compound & space group & system & method & remark & d(Ba–O) of the most stretched bond at tensile strain ε = 7.5% [Å] & d(Ba–O) of the most stretched bond at tensile strain ε = 10% [Å] & d(Ba–O) of the most stretched bond at tensile strain ε = 12.5% [Å] & d(Ba–O) of the most stretched bond at tensile strain ε = 15% [Å] & d(Ba–O) of the most stretched bond at tensile strain ε = 17.5% [Å] & d(Ba–O) of the most stretched bond at tensile strain ε = 20% [Å] \\
\hline
BaZrO$_3$ (barium zirconium oxide) & Pm$\bar{3}$m & cubic perovskite phase, loaded in tension along [111] under uniaxial-stress conditions & DFT (r2SCAN) & past the first instability in r2SCAN & 3.107 & 3.153 & 3.200 & 3.247 & 3.296 & 3.345 \\